DFT results

Task: estimate the HSE06 result for tetragonal P42/nmc Hf0.25Zr0.75O2 with Ca substituting 6.25% of the cation sites and charge-compensating vacancies on 3.12% of the O sites (stress-free, Zr23Hf7Ca2O62 SQS supercell, one configuration) (remark: the same calculation in r2SCAN+rVV10 missed its lab check; the tetragonal cell is distorted, and is tetragonal only on average).
Answer: mean static dielectric constant at fixed strain 35.3, smallest principal value of εr^S (static) 26.2, middle principal static relative permittivity at fixed strain 30.2 and largest eigenvalue of the static dielectric tensor at fixed strain 49.4